{"compound": "interstitial H in amorphous In-W-Zn oxide (In:W:Zn = 3:1:2)", "system": "155-atom sample no. 2", "method": "HSE06 hybrid DFT", "remark": "a learned potential made the glass; the activation energy is too high, to judge by measurements on In-Ga-Zn oxides", "long-range diffusion barrier relative to the most stable site, q = +1 [eV]": 1.13}
{"compound": "H_i in a-In-Sn-O (In:Sn = 5:1)", "system": "sample #2, 155 atoms", "method": "r2SCAN meta-GGA", "remark": "a learned potential made the glass; the activation energy is too high, to judge by measurements on In-Ga-Zn oxides", "long-range diffusion barrier relative to the most stable site, q = +1 [eV]": 1.39}
{"compound": "oxygen vacancy (V_O) in amorphous indium gallium zinc oxide with In:Ga:Zn = 3:2:1", "system": "sample #6, 174 atoms", "method": "HISS", "remark": "a learned potential made the glass; not checked against measurements; corrected for the glass's own relaxation", "long-range diffusion barrier relative to the most stable site, q = +2 [eV]": 2.03}
{"compound": "H_i in a-In-Ge-O (In:Ge = 5:1)", "system": "sample #3, 155 atoms", "method": "HISS", "remark": "a learned potential made the glass; the activation energy is too high, to judge by measurements on In-Ga-Zn oxides", "long-range diffusion barrier relative to the most stable site, q = +1 [eV]": 1.29}
{"compound": "interstitial H in amorphous In-Ga-Sn-Zn oxide (In:Ga:Sn:Zn = 2:1:1:2)", "system": "145-atom sample no. 5", "method": "HSE06 hybrid DFT", "remark": "a learned potential made the glass; the activation energy is too high, to judge by measurements on In-Ga-Zn oxides", "long-range diffusion barrier relative to the most stable site, q = +1 [eV]": 1.39}
{"compound": "H_i in a-Ga-Zn-O (Ga:Zn = 1:2)", "system": "sample #6, 156 atoms", "method": "DD-PBE0", "remark": "a learned potential made the glass; the activation energy is too high, to judge by measurements", "long-range diffusion barrier relative to the most stable site, q = +1 [eV]": 1.24}
{"compound": "H_i in a-In-Ga-Zn-O (In:Ga:Zn = 1:4:1)", "system": "sample #6, 174 atoms", "method": "r2SCAN meta-GGA", "remark": "a learned potential made the glass; the activation energy is too high, to judge by measurements", "long-range diffusion barrier relative to the most stable site, q = +1 [eV]": 1.33}
{"compound": "H_i in a-In-Si-Zn-O (In:Si:Zn = 3:1:2)", "system": "sample #2, 145 atoms", "method": "HISS", "remark": "a learned potential made the glass; the activation energy is too high, to judge by measurements on In-Ga-Zn oxides", "long-range diffusion barrier relative to the most stable site, q = +1 [eV]": 1.60}
{"compound": "H_i in a-In-Sn-Zn-O (In:Sn:Zn = 4:1:1)", "system": "sample #6, 150 atoms", "method": "DD-PBE0", "remark": "a learned potential made the glass; the activation energy is too high, to judge by measurements on In-Ga-Zn oxides", "long-range diffusion barrier relative to the most stable site, q = +1 [eV]": 1.59}
{"compound": "interstitial H in amorphous In-Hf-Zn oxide (In:Hf:Zn = 3:1:2)", "system": "mean over samples", "method": "HSE06 (relaxed in HSE06)", "remark": "a learned potential made the glass; the activation energy is too high, to judge by measurements on In-Ga-Zn oxides", "long-range diffusion barrier relative to the most stable site, q = +1 [eV]": 1.30}
{"compound": "H_i in a-Sn-Zn-O (Sn:Zn = 1:2)", "system": "sample #3, 154 atoms", "method": "HISS", "remark": "a learned potential made the glass; the activation energy is too high, to judge by measurements on In-Ga-Zn oxides", "long-range diffusion barrier relative to the most stable site, q = +1 [eV]": 1.48}